DFT results

When Hf₈Mo (I4/mmm, tetragonal) is calculated with r2SCAN, the density of states within about 0.2 eV of the Fermi energy is 1.462 states/eV per atom.
We ran BEEF-vdW on BaSiN₂O₈ (C2/m, monoclinic) and found that its effective mass of electrons is 0.79 m_0.
We ran SevenNet-l3i5 (machine-learned potential) on Zr₂CrAg (P4/mmm, tetragonal) (+2% biaxial strain in the (001) plane) and found that its average volume per atom is 18.7 Å^3/atom.
When BeMnTe₂ (I4̄2d, tetragonal) is calculated with WC (remark: not the ground state), the maximum local spin moment is 4.180 μ_B.
We ran HSE06 on Mg4SeSTe2 (P1) and found that its average volume per atom is 28.7 Å^3/atom.
We ran PBEsol+SOC on NbMo2S4 (C2/m) and found that its density of states within about 0.2 eV of the Fermi energy is 0.442 states/eV per atom.
We ran GFN1-xTB (tight binding) on GeSi₁₃ (Cm, monoclinic) (at 1.5 GPa) and found that its calculated minimum vertical band gap is 0.668 eV.
When NaYbO₂ (R3̄m, rhombohedral) is calculated with HSE06+BSE, the refractive index n at 589 nm with electron-hole interaction is 1.944.
We ran r2SCAN on Sc₇Ni₂Te₂ (Imm2, orthorhombic) (+1.5% uniaxial strain along [100]) and found that its density of states within about 0.4 eV of the Fermi energy is 0.854 states/eV per atom, its E_strained − E_unstrained is 1.522 meV per atom and its stress along the uniaxial loading direction (positive for tension) is 1.417 GPa.
We ran PBEsol on MgTiZn (P4/nmm) and found that its average volume per atom is 17.2 Å^3/atom.
We ran HISS on In₅SiS₄ (I4/m, tetragonal) (remark: doubtful: this method may have relaxed the cell to another structure than the given one) and found that its average volume per atom is 22.6 Å^3/atom.
When Cd2As2O7 (P-1) is calculated with HSE06, the calculated minimum vertical band gap is 3.937 eV and the median of the optical transition energies is 11.15 eV.
We ran HSE06 on hcp Cu (+4.5% biaxial strain in the (0001) plane) and found that its density of states within about 0.2 eV of the Fermi energy is 0.228 states/eV per atom, its average band velocity magnitude at E_F is 14.14 10⁵ m/s, its E_strained − E_unstrained is 27.61 meV per atom and its mean in-plane stress (negative in compression) is 9.083 GPa.
We ran PBEsol on Ta2WCo5 (Pmmm) (at 12 GPa) and found that its average volume per atom is 11.9 Å^3/atom.
We ran r2SCAN on In₄GeS₃ (I4/mmm, tetragonal) and found that its lattice parameter a is 5.622 Å, its length of lattice vector c is 11.20 Å, its mass density is 5.891 g cm⁻³, its mean nearest-neighbour distance is 2.792 Å, its minimum distance from S to its nearest neighbors is 2.801 Å and its maximum distance from S to its first-shell neighbors is 2.828 Å.
We ran r2SCAN+D3(BJ) on NbPt₃S₃Se₅ (P3m1, trigonal) (+1.5% uniaxial strain along [0001]) and found that its lattice parameter a is 3.593 Å, its length of lattice vector c is 22.51 Å, its mass density is 7.717 g cm⁻³, its mean nearest-neighbour distance is 2.479 Å, its minimum distance from S to its nearest neighbors is 2.409 Å and its maximum distance from S to its first-shell neighbors is 2.410 Å.
When HoSb₂O₄I (P4/mmm, tetragonal) is calculated with r2SCAN, the hole conductivity effective mass (directional harmonic mean) is 0.530 m_0 and the maximum local spin moment is 3.886 μ_B.
We ran r2SCAN on YGe (F4̄3m, cubic) and found that its E_f is 0.04 eV per atom.
When C₄O₂Se₄ (P2₁/c, monoclinic) is calculated with MACE-MPA-0+D3(BJ) (machine-learned potential) (remark: doubtful: it relaxed to a cell whose proportions differ from the given one's by over 8%), the VRH shear modulus G is 6.31 GPa, the aggregate Young's modulus Y (VRH) is 16.79 GPa and the isotropic Poisson ratio (VRH) is 0.331.
When Sb₄TeSe₃Cl₄ (P3m1, trigonal) (-2.4% biaxial strain in the (0001) plane, other dimensions held) is calculated with HSE06+D3, the effective mass of electrons is 0.23 m_0.
When L12 Ni3Sn (Pm-3m) is calculated with OFR2, the average band velocity magnitude at E_F is 1.477 10⁵ m/s.
When SrBiPO₆ (P312, trigonal) is calculated with CAM-B3LYP, the calculated minimum vertical band gap is 6.055 eV.
When OsP (Pnma) is calculated with SG4, the density of states within about 0.4 eV of the Fermi energy is 0.634 states/eV per atom.
When CdSr₄O₅ (C2/m, monoclinic) is calculated with HSE06, the calculated minimum vertical band gap is 3.998 eV.